DFT results

bond scission of adsorbed CH3CH2CH2CH3 that gives CH3CH2CH2CH2* and H* on ruthenium (0001) | RPBE//rev-vdW-DF2 (remark: not checked against measurements) | ΔE_rxn (species adsorbed separately) 0.13 eV
bond-breaking step HCOOH* → HCOO* + H* on oxygen-precovered molybdenum (110), 6.2 O nm⁻², 1.12 nm² surface supercell | optB88-vdW//rev-vdW-DF2 (remark: not checked against measurements; the layer rearranges into a higher form than its reference, and a lower one may exist) | ΔE_rxn (species adsorbed separately) -1.15 eV